Simulation summary

Crystal	Symmetry	System	Theory	Remark	Result
cleavage of SiHCl$_{3}$* into SiCl$_{3}$* + H* on a tetragonal WSi$_{2}$(112) slab terminated by Si and pre-covered by 9.6 CO per nm²	-	1.24 nm² of surface per periodic cell	rev-vdW-DF2	the layer has a lower arrangement that the search missed; the barrier may be far too high, as the path may not begin at the reactant's lowest pose; the saddle has no imaginary mode on a rigid slab; a structure isn't fully relaxed; the surface itself rearranges; counts from the reactant's rearranged layer; the top may be too high, as its layer is in a higher form than the reactant's; the search may have missed a lower arrangement of the layer; may include a further rebuilding of the surface; the layer is metastable; the saddle is mainly another motion than the bond's breaking	TS Si···H distance (bond cleavage) 2.68 Å; Bader charge on the adsorbate in the transition state (net) -0.58 e; E$_{ZPE}$(TS) − E$_{ZPE}$(IS) -0.04 eV
aqueous H$_{3}$PO$_{4}$ etching of the Si–O bond of Si(OH)$_{3}$-OC(O)CH$_{3}$ (cluster model of deposited SiO$_{2}$)	-	associative pathway, 3 additional explicit waters, etchant concentration 1 mol/L	r²SCAN-D4/SMD//B3LYP-D4	this method missed its lab check; the change with temperature is unreliable	per-bond log10 TST rate (rate in s⁻¹) for 1 M etchant at T = 80 °C 6.7; per-bond log10 TST rate (rate in s⁻¹) for 1 M etchant at T = 160 °C 5.7
clean Ge(100)-p(2×2) with buckled dimers	-	band of the skeletal bend at N bonded to two C, Ge and Hf (mixed with the Ge-N stretch of N bonded to two C, Ge and Hf; skeletal bend at Hf bonded to two Ge and three N; the 2nd highest in wavenumber of 3 such; 3 modes per cell) at the reacting site after the step Hf(NEtMe)4 → Hf(NEtMe)3* + NEtMe*, cell covering 1.3 square nanometres	rev-vdW-DF2	not checked against measurements; the product may have lower forms	I$_{IR}$ per cell (E ⊥ surface) 7.6 km/mol
amorphous In-Ga-Zn oxide (In:Ga:Zn = 1:3:2)	-	O atom (bonded to 1 In and 2 Zn; 3.24 Å from the defect) at interstitial H (charge -1; as H on metal; nearest metals Ga at 1.8 Å, In at 1.9 Å, Ga at 3.1 Å, Ga at 3.3 Å and Ga at 3.3 Å)	r2SCAN meta-GGA	not checked against measurements; a learned potential made the glass; usually not the lowest form at this charge; includes a lasting rearrangement of the glass; without the cell's charged background, about 0.2 eV higher per unit of positive charge; with the core hole its sign may differ	initial-state contribution to the O 1s binding energy shift from the average over O atoms in the defect-free film -0.36 eV; O 1s binding energy shift without final-state effects, relative to the same atom in the absence of the defect 0.04 eV
additional Ar atom in a-MoN	-	in one cell, at the highest saddle of the easiest endless path, with nearby atoms Mo 2.30, N 2.39, N 2.42, Mo 2.50, N 2.51 Å away, without zero-point energy	r2SCAN meta-GGA	not checked against measurements; a saddle's energy may be too low, if the glass itself settled; for H in metallic glasses such barriers are mostly above the measured ones; a learned potential made the glass	permeation activation energy per atom relative to Ar gas 7.82 eV
cubic Y$_{2}$O$_{3}$	No. 206	($\mathrm{Si_{Y}}$–$\mathrm{V_{O}}$) defect complex, charge 0, spin 1/2, on the Y site with 6 O at a mean 2.28 Å, about C1 symmetry, nucleus: Si with 2 O at 1.68 to 1.69 Å, part of the defect and with the most spin	PBEsol on HSE06 geometries	this charge is never the stable one	Voronoi atomic spin population ρ 0.369 electrons
inward diffusion of P at the TiN(100) surface	-	1.4 P atoms/nm², from the most stable surface site to the most stable site 2.15–4.3 Å below the surface	BEEF-vdW + harmonic transition-state theory on rescaled rev-vdW-DF2 geometries and vibrations	not checked against measurements; the saddle leads to a state with a displaced host atom	log10 k (k in s⁻¹) at 200 °C -82.7; log10 k (k in s⁻¹) at 300 °C -66.2; log10 k (k in s⁻¹) at 400 °C -54.6
(101) face of α-cristobalite (SiO$_{2}$) bearing 4.9 single silanols (≡Si–OH) per square nanometre	-	reaction O-TaCl2(OH)2* + H2O → O-TaCl(OH)3* + HCl (co-reactant's ligand exchange; following O-H* + TaCl5 → O-TaCl4* + HCl and then O-TaCl4* + H2O → O-TaCl3(OH)* + HCl and then O-TaCl3(OH)* + H2O → O-TaCl2(OH)2* + HCl; the grafted Ta is bonded to one O and one OH of the surface), calculated in a cell of 1.63 square nanometers	HSE06-D3(BJ)//r²SCAN+rVV10	r2SCAN+rVV10 missed its lab check on barriers; the saddle may be that of another motion	intrinsic activation energy (adsorbed state to transition state) 0.85 eV; transition-state energy relative to the separated reactants 0.04 eV; reverse activation energy relative to the adsorbed products 0.04 eV; largest energy rise from any state to any later state along the reaction coordinate, including product desorption 1.37 eV
O$_{2}$ adsorbed on graphite(0001)	-	molecularly adsorbed at 0.77 per nm²	RPBE-D3//r²SCAN+rVV10	not checked against measurements	ΔE$_{ads}$ (negative means binding) -0.10 eV
A-type La$_{2}$O$_{3}$	-	$\mathrm{Ag_{La}}$ center	HSE06 hybrid DFT	-	Ag displacement from the ideal lattice site, charge state -4 0.83 Å
free-standing (101) slab of nonpolar orthorhombic (Pbcn) Hf$_{0.5}$Zr$_{0.5}$O$_{2}$ with 8 cation layers	-	Miller indices referred to a 4.9 × 5.7 × 5.2 Å cell, alternating Hf and Zr planes, 3 H$_{2}$O adsorbed per 41 Å² cell on each surface	r²SCAN+rVV10	not checked against measurements	average bond length of surface OH bridging 2 metal atoms 2.16 Å; mean Bader charge of surface μ_2-OH -0.69 e; ⟨M–H$_{2}$O⟩ bond length for surface H$_{2}$O on 1 metal center 2.32 Å; average Bader charge of surface H$_{2}$O bonded to 1 cation -0.01 e
4H-SiC	-	$\mathrm{Hg_{Si}}$ center, 4H polytype, charge +1, spin 3/2, on the hexagonal site of Si, about C3v symmetry, nucleus: Si with 4 C at 1.86 to 1.88 Å, 1.86 Å from the atom with the most spin, mean of 3 alike, the higher in isotropic coupling's size of 2 such	HSE06 hybrid DFT	the isotropic part lacks core polarization	isotropic hyperfine constant a(²⁹Si) 6.53 MHz; b(²⁹Si) (A∥ = a + 2b) -0.35 MHz
SiO$_{2}$ on Si$_{0.75}$Ge$_{0.25}$(001) pseudomorphic to Si	-	Si dangling bond (backed by two Si and one Ge, a centre of the Pb family) with added O near the interface, at a depth of 0.9 Å in the Si$_{0.75}$Ge$_{0.25}$ from interface 1	r2SCAN meta-GGA	one site in one model; the site was built around H, so may be tight; a lower structure may be missing; the passivant also bonds to other atoms; includes a wider rearrangement of the stack; its rebonding leaves an atom further out short of a bond; not checked against measurements	energy required to remove the O atom to a free neutral atom at fixed defect charge 0 7.73 eV; energy required to remove the O atom to a free neutral atom at fixed defect charge -1 7.38 eV; binding energy of O in the p-type limit (E$_{F}$ at the Si$_{0.75}$Ge$_{0.25}$ VBM, free-atom reference, positive if bound) 7.73 eV; O binding energy E$_{b}$ (free-atom reference, positive if bound, E$_{F}$ at Si$_{0.75}$Ge$_{0.25}$ midgap) 7.73 eV; energy released on binding a free O atom with the Fermi level at the bottom of the Si$_{0.75}$Ge$_{0.25}$ conduction band 7.50 eV
amorphous Ga-Zn-O with Ga:Zn = 1:5	-	H atom (neighbours Ga at 1.64 Å (which has 3 O), Zn at 1.72 Å (3 O); nearest O at 2.56 and 2.75 Å) at an O vacancy holding one H (charge +1; as H on metal; the missing O was bonded to 1 Ga and 3 Zn; nearest metals Ga at 1.7 Å, Zn at 2.0 Å, Zn at 2.3 Å, Zn at 2.4 Å and Zn at 3.4 Å)	LAK on r²SCAN geometries	such values missed their lab check, which had only other elements; a learned potential made the glass	²H quadrupole coupling constant C_Q 0.068 MHz; asymmetry η$_{Q}$ of the quadrupole coupling tensor 0.47
Ga migration along the Σ5 (310)[001] symmetric tilt grain boundary in fcc Cu	-	-	r2SCAN meta-GGA	this method missed its lab check	E(substitutional Ga) − E(most stable Ga state there) 0.00 eV; excess energy of the Ga_Cu–V_Cu defect complex over the most favorable Ga state there 0.58 eV; relative energy of the Ga interstitial or interstitialcy, referenced to the most stable Ga state there 0.31 eV
AlAs	No. 216	pure shear stress on the (111) plane in the [$\bar{1}$$\bar{1}$2] direction	r2SCAN meta-GGA	-	elastic strain energy per atom at a shear strain of 21% 134.9 meV/atom; elastic strain energy per atom at a shear strain of 24.5% 186.3 meV/atom; elastic strain energy per atom at a shear strain of 28% 244.8 meV/atom
gas-phase dissociative ionization e⁻ + PtHMe(cod) → PtHMe⁺ + cod + 2 e⁻	-	cod: 1,5-cyclooctadiene	PBE0-D3(BJ)//ωB97X-D3(BJ)	not checked against measurements	thermodynamic energy threshold E$_{thr}$ at 0 K 11.33 eV
water attack on the Si-O bond of Si(OH)$_{2}$-O in the Si(OH)$_{2}$O(SiH$_{2}$O) ring (cluster model for strained SiO$_{2}$), aided by NH$_{3}$, in aqueous solution	-	associative pathway, 3 additional explicit waters, etchant concentration 1 mol/L	ωB97M-V/SMD//B3LYP-D4	this method missed its lab check; the change with temperature is unreliable	largest free energy barrier at 80 °C measured from the reactants or any preceding minimum 33.1 kJ mol⁻¹; per-bond log10 TST rate (rate in s⁻¹) for 1 M etchant at T = 80 °C 8.0
CH$_{3}$CHOH on (CH$_{3}$)$_{3}$CN/Mo(110) at a precoverage of 2.9 (CH$_{3}$)$_{3}$CN/nm²	-	1.75 nm² of surface per periodic cell	rev-vdW-DF2	-	nearest-neighbour C_ads–Mo_surf distance 2.27 Å; nearest-neighbour H_ads–Mo_surf distance 2.08 Å; nearest-neighbour O_ads–Mo_surf distance 2.23 Å; r$_{max}$(C–H), adsorbate-internal bonds 1.15 Å; C-C bond length of the adsorbed species 1.53 Å; intra-adsorbate C–O bond length 1.50 Å
amorphous multicomponent oxide with In, Ga and Zn cations in a mole ratio of 2:1:3	-	Zn atom (bonded to 3 O; to 4 O without the defect; 2.57 Å from the defect) at an O vacancy (charge +2; the missing O was bonded to 1 Ga and 3 Zn; nearest metals Zn at 2.2 Å, Ga at 2.2 Å, Zn at 2.2 Å, Zn at 2.6 Å and Ga at 3.2 Å)	r2SCAN meta-GGA	not checked against measurements; a learned potential made the glass; includes a lasting rearrangement of the glass; without the cell's charged background, about 0.2 eV higher per unit of positive charge; with the core hole its sign may differ	initial-state contribution to the Zn 1s binding energy shift from the average over Zn atoms in the defect-free film 1.13 eV; Zn 1s binding energy shift without final-state effects, relative to the same atom in the absence of the defect 0.90 eV
the aqueous cleavage of the Si-Ge bond of Si(OH)3-GeH3 (a cluster model of SiGe) by water (helped by NH3)	-	3 further explicit waters, etchant at 1 mol/L, associative path	B3LYP-D4/C-PCM	this method missed its lab check; ωB97M-V's barriers for Ge and SiGe are far above those from measured etch rates	free-energy increase ΔG at 25 °C between the two states identified by ωB97M-V as setting the barrier 64.0 kJ mol⁻¹
a-GeSe$_{2}$	-	reaction Ge-Se + HF → Ge-F + H-Se of one molecule with one Ge-Se bond, one representative site, d(Ge–Se) = 2.41 Å, ∠Ge–Se–Ge = 103°, attacked Ge bound to 4 Se, leaving Se to 2 Ge	r²SCAN on r²SCAN+rVV10 geometries	not checked against measurements; a learned potential made the glass; includes a lasting rearrangement of the glass	energy of the unreacted molecule adjacent to the bond vs. the isolated molecule and guest-free glass -0.15 eV
substitutional nitrogen (N_O) near the interface in an amorphous SiO$_{2}$-on-InGaZnO$_{4}$ stack, both layers amorphous	-	at a depth of 6.5 Å in amorphous InGaZnO$_{4}$ from interface 1	HISS	one site in one model; the glass itself may hold the carrier; includes a wider rearrangement of the stack; an unsure charge correction; the same calculation in HSE06 missed its lab check	+4/-1 trap level above the valence band edge of amorphous InGaZnO$_{4}$ 2.85 eV
gas-phase conversion of Al(CH$_{3}$)$_{3}$ to Al(CH$_{3}$)$_{2}$Br via protonolysis by HBr with release of CH$_{4}$	-	-	transition-state theory with Eckart tunneling on CCSD(T)//ωB97X-D3(BJ)	the same calculation in ωB97M-V missed its lab check on rates; overstated, as the saddle lies below the reactants; its basis overbinds saddles with such heavy atoms, so the barrier is probably too low	log10(k$_{∞}$/cm³ molecule⁻¹ s⁻¹) at 100 °C -13.6; log10(k$_{∞}$/cm³ molecule⁻¹ s⁻¹) at 200 °C -13.4; log10(k$_{∞}$/cm³ molecule⁻¹ s⁻¹) at 300 °C -13.3; log10(k$_{∞}$/cm³ molecule⁻¹ s⁻¹) at 400 °C -13.1
Si$_{2}$N$_{2}$O	No. 36	$\mathrm{Cr_{Si}}$ center, net magnetization 2 μB (q = 0), 3 μB (q = -1)	DD-r²SCAN	-	mass-weighted lattice relaxation ΔQ between the 0 and -1 charge states 2.03 amu^½ Å; largest atomic displacement between the 0 and -1 charge states 0.32 Å
rearranged form of amorphous HfO2 with F, then modified (O replaced by 2 F: 2.5 per nm²)	-	recoil ejection of HfF4 from the surface, kick along the outward normal to the group HfF4 as a whole with ligands that it shared with its neighbours, which has 1 Hf-F, 1 Hf-O and 3 F-Hf bonds to the surface and whose Hf lies 1.86 Å below the highest atom, 1.19 nm² cell at 0 K	r²SCAN molecular dynamics	not checked against measurements; may be off, as the trajectory didn't conserve energy well; a weaker kick sends it skimming sideways, and might free it in the end; a learned potential made the glass; the threshold for a recoil of one of its atoms alone could be quite different	min. recoil energy required for ejection 8.79 eV; ratio of threshold recoil energy to frozen-atom removal energy 0.76
O dangling bond (backed by one Al) near the interface of amorphous Al$_{2}$O$_{3}$ on monolayer MoS$_{2}$	-	0.9 Å into the amorphous Al2O3 from interface 2, total charge 0, reaction: O-H + H′2 → O-H′ + HH′	RPBE	one path at one site in one model; not checked against measurements	ΔE‡ (forward) 1.74 eV; back-reaction barrier, E$_{b}$,rev 1.74 eV; reaction energy -0.01 eV
Si(100)-(2×1)-H phase with all dimers doubly occupied as H–Si–Si–H	-	band of the C-C stretch of CH3 bonded to C (mixed with the C-C stretch of CH bonded to two C; the higher in wavenumber of 2 such; 2 modes per cell) at the reacting site after the step Si-H* + Ir(acac)3 → Si-Ir(acac)2* + Hacac, cell covering 1.2 square nanometres	r²SCAN+rVV10	not checked against measurements; the product may have lower forms	I$_{IR}$ per cell (E ⊥ surface) 4.2 km/mol
amorphous multicomponent oxide with In, Ga and Zn cations in a mole ratio of 1:4:1	-	H atom (of a hydroxyl; nearest O at 0.999 and 1.68 Å; its O has Ga at 1.93 Å (which has 5 O), Zn at 1.99 Å (3 O), In at 2.45 Å (5 O)) at interstitial H (charge -1; as a hydroxyl; nearest metals Ga at 2.4 Å, Zn at 2.5 Å, Ga at 2.8 Å, In at 2.8 Å and Zn at 3.0 Å)	HSE06 on r²SCAN geometries	such values missed their lab check, which had only other elements; a learned potential made the glass; metals trap two of the electrons, and in HSE06 such forms are almost never as stable as charge +1	²H quadrupole coupling constant C_Q 0.197 MHz; asymmetry η$_{Q}$ of the quadrupole coupling tensor 0.07
individual Cr atom on an uncovered InAs(110) substrate	-	-	rev-vdW-DF2	the same calculation in r2SCAN+rVV10 missed its lab check on barriers; the adatom is metastable, as it's lower once it enters or rearranges the surface; it may sink or react before it hops; it lies within the top layers, so is no ordinary adatom	lowest hopping diffusion barrier 0.436 eV
monoclinic ZrO$_{2}$	No. 14	$\mathrm{Sc_{Zr}}$ center, charge +1, spin 1, about C1 symmetry, nucleus: Sc with 7 O at 2.10 to 2.22 Å, part of the defect, 2.16 Å from the atom with the most spin	r²SCAN on HSE06 geometries	not checked against measurements; a lower, rearranged state exists; the sign means little, as η is near 1	eQV_zz/h at the ⁴⁵Sc nucleus 8.76 MHz
zinc-blende BP	No. 216	$\mathrm{Co_{i}}$ center, q = +1, S = 2/2, without phonon–carrier scattering, n$_{def}$ = 1×10²⁰ cm⁻³	HSE06 (partly with r²SCAN force constants) + T-matrix and Boltzmann transport	the same calculation in r2SCAN missed its lab check on dopants that give free carriers; leaves out scattering by the defect's spin or reorientation; from a small supercell, whose images affect the defect strongly	mean defect-induced phonon scattering rate at 1.5 THz 0.15 ns⁻¹; mean defect-induced phonon scattering rate at 2 THz 0.51 ns⁻¹; mean defect-induced phonon scattering rate at 3 THz 3.6 ns⁻¹; mean defect-induced phonon scattering rate at 4 THz 21 ns⁻¹; mean defect-induced phonon scattering rate at 6 THz 240 ns⁻¹; mean defect-induced phonon scattering rate at 8 THz 75 ns⁻¹